First-principles data

Calculations on C (space group R-3m, #166) (initial space group R-3m, form 2) with rev-vdW-DF2 yield an energy difference ΔE relative to the diamond-type (A4) structure of -36.38 meV atom⁻¹.
With revPBE+D3(BJ), we obtain for R8 Sn (space group R-3) (remark: doubtful: it includes the strain energy of another functional's geometry) an energy difference ΔE relative to the diamond-type (A4) structure of 6.07 meV atom⁻¹.